{"formula": "SrAg2PbS4", "sg": "I-42m, #121", "case": "+1.5% uniaxial strain along [100]", "xc": "HISS", "remark": "doubtful: the cells may differ in a second way, such as a distortion that only some of them made, so their differences needn't come from the stated change", "density of states within about 0.2 eV of the Fermi energy [states/eV per atom]": 0.463, "strain energy [meV atom⁻¹]": 4.237, "uniaxial stress (+ tensile, − compressive) [GPa]": 0.969}
{"formula": "CdPtSn", "sg": "F-43m, #216", "xc": "WC", "density of states within about 0.2 eV of the Fermi energy [states/eV per atom]": 0.405, "Fermi-surface average of v_F [10⁵ m/s]": 10.41}
{"formula": "PdCoO2 delafossite", "case": "+1.5% uniaxial strain along [0001], other dimensions held", "xc": "LDA (VWN)", "density of states within about 0.2 eV of the Fermi energy [states/eV per atom]": 0.220, "Fermi-surface average of v_F [10⁵ m/s]": 4.069}
{"formula": "Sc2TiPd3", "sg": "Cmmm, #65", "xc": "r2SCAN", "density of states within about 0.2 eV of the Fermi energy [states/eV per atom]": 0.705}
{"formula": "Ta2WSi6", "sg": "C222, #21", "xc": "vdW-DF2", "density of states within about 0.2 eV of the Fermi energy [states/eV per atom]": 0.270}
{"formula": "Ru3Zn2Si", "sg": "Cmmm, #65", "case": "on the lattice of Ru3Al2Si", "xc": "MS0", "density of states within about 0.2 eV of the Fermi energy [states/eV per atom]": 0.949}
{"formula": "BaNi3Li2", "sg": "P6/mmm, #191", "xc": "rev-vdW-DF2", "density of states within about 0.2 eV of the Fermi energy [states/eV per atom]": 0.454}
{"formula": "MgMnNi4Au2N2", "sg": "I4/mmm, #139", "case": "-3% biaxial strain in the (100) plane, other dimensions held", "xc": "PBEsol", "remark": "not the ground state", "density of states within about 0.2 eV of the Fermi energy [states/eV per atom]": 0.506, "spin polarisation of the electronic states near the Fermi level [%]": -7.26, "largest local magnetic moment (spin contribution) [Bohr magnetons]": 2.621, "strain energy [meV atom⁻¹]": 30.14, "mean in-plane normal stress in the tension-positive convention [GPa]": -15.27}